two H at a single O vacancy site in amorphous In Zn oxide with In and Zn in the atomic ratio 1:1, mean of the values at the individual sites; HISS + transition-state theory with r2SCAN prefactors (remark: a learned potential made the glass; not checked against measurements; a larger cell would probably lower r2SCAN's barrier at most sites); log10 of the per-second rate, lowest barrier, for 2 M–H → M–H + hydroxyl at charge 0 and 100 °C: -2.6; log10 of the per-second rate, lowest barrier, for 2 M–H → M–H + hydroxyl at charge 0 and 250 °C: 1.8; log10 of the per-second rate, lowest barrier, for 2 M–H → M–H + hydroxyl at charge 0 and 400 °C: 4.3
an interstitial H2 molecule in amorphous In-Zn oxide (In:Zn = 1:2), mean over sites beside voids; DD-PBE0 + transition-state theory with r2SCAN prefactors (remark: a learned potential made the glass; not checked against measurements); log10 k, k in s⁻¹, for the lowest-barrier conversion H₂ → one H on metal + one hydroxyl, charge state 0, 100 °C: 7.2; log10 k, k in s⁻¹, for the lowest-barrier conversion H₂ → one H on metal + one hydroxyl, charge state 0, 250 °C: 8.5; log10 k, k in s⁻¹, for the lowest-barrier conversion H₂ → one H on metal + one hydroxyl, charge state 0, 400 °C: 9.3